DFT results

Q: What does MVS give for Co3Se4O10Cl2 [C2/m]?
A: The maximum local spin moment is 2.733 μ_B.

Q: What does r2SCAN+rVV10 give for CoI$_2$O$_6$ [P2$_1$, No. 4]?
A: The maximum local spin moment is 2.651 μ_B.

Task: estimate the TASK result for PbMn2Br6 [C2/m].
Answer: maximum local spin moment 4.628 μ_B

Task: estimate the HSE result for Tl$_2$VCl$_6$ [Fm-3m, No. 225].
Answer: maximum local spin moment 1.107 μ_B

Q: What does r²SCAN give for the (11-20) surface of Mg2NiO3 [P-3m1] (7.5 Å film)?
A: The maximum local spin moment is 1.674 μ_B.

Task: estimate the HSE03 result for Ba$_3$NbFe$_2$O$_9$ [P-3m1, No. 164].
Answer: maximum local spin moment 3.973 μ_B

Task: estimate the HISS result for HfMnO$_4$ [P2/c, No. 13] (remark: not the ground state).
Answer: maximum local spin moment 2.719 μ_B

Q: What does r2SCAN+D3(BJ)-ATM give for a Cu$_2$ZrF$_8$(101) slab [I422, No. 97] (14.1 Å thick film)?
A: The maximum local spin moment is 0.786 μ_B.

Q: What does DFT-LDA give for MnBiS$_2$Br [C2/m, No. 12] (remark: not the ground state)?
A: The maximum local spin moment is 4.544 μ_B.

Task: estimate the HISS result for an isolated sheet of YFeF$_6$ [C2/m, No. 12] (thickness of 2 layers).
Answer: maximum local spin moment 4.281 μ_B

Task: estimate the r²SCAN result for MnHfF$_6$ [Fm-3m, No. 225].
Answer: maximum local spin moment 4.449 μ_B

Q: What does rSCAN give for Ca$_3$FeO$_4$ [Pm-3m, No. 221]?
A: The maximum local spin moment is 3.663 μ_B.

Task: estimate the HLE17 result for an isolated sheet of chromium sulfide chloride (CrSCl) [Pmmn, No. 59] (1 ML).
Answer: maximum local spin moment 3.315 μ_B

Task: estimate the WC result for SrRuOsO$_6$ [P312, No. 149] (remark: doubtful).
Answer: maximum local spin moment 1.083 μ_B

Q: What does DFT-LDA give for the (111) surface of Rb2ReI6 [Fm-3m] (19.4 Å film) (remark: not the ground state)?
A: The maximum local spin moment is 1.933 μ_B.

Q: What does rVV10 give for Hf$_2$Zr$_2$VS$_{10}$ [P3m1, No. 156]?
A: The maximum local spin moment is 1.177 μ_B.